DFT results

## C$_{4}$H$_{4}$O$_{6}$²⁻ dissolved in water, singlet, protonated at alcohol O ×2; ligand, in any protonation state: L-tartrate
B3LYP-D4/C-PCM with no outer waters results
harmonic frequency of the highest-energy normal mode: 3576 cm-1

## aqueous [Ru(NH2OH)(OH)(H2O)4]⁺, octahedral, singlet, ligand bound by 1 amine N, protonated at O on N; ligand, in any protonation state: hydroxylamine
B3LYP-D4/C-PCM with no outer waters results
harmonic frequency of the highest-energy normal mode: 3813 cm-1

## [WO$_{2}$Cl$_{2}$(OH)$_{2}$]²⁻ dissolved in water, distorted octahedral, singlet
B3LYP-D4/C-PCM with no outer waters results
harmonic frequency of the highest-energy normal mode: 3751 cm-1

## [SnCl$_{4}$(H$_{2}$O)$_{2}$](aq), octahedral, singlet
B3LYP-D4/C-PCM with no outer waters results
harmonic frequency of the highest-energy normal mode: 3774 cm-1

## [SiF$_{4}$(OH)$_{2}$]²⁻ dissolved in water, octahedral, singlet
B3LYP-D4/C-PCM with no outer waters results
harmonic frequency of the highest-energy normal mode: 3836 cm-1

## aqueous [WO2(C2H3O2)(OH)3]²⁻, distorted octahedral, singlet, ligand bound by 1 carboxyl O; ligand, in any protonation state: acetate
B3LYP-D4/C-PCM with no outer waters results
harmonic frequency of the highest-energy normal mode: 3822 cm-1

## [MoOF$_{2}$(OH)$_{2}$]⁻(aq), distorted trigonal bipyramidal, doublet
B3LYP-D4/C-PCM with no outer waters results
harmonic frequency of the highest-energy normal mode: 3756 cm-1

## [LaF$_{3}$(H$_{2}$O)$_{5}$](aq), distorted dodecahedral, singlet
B3LYP-D4/C-PCM with no outer waters results
harmonic frequency of the highest-energy normal mode: 3842 cm-1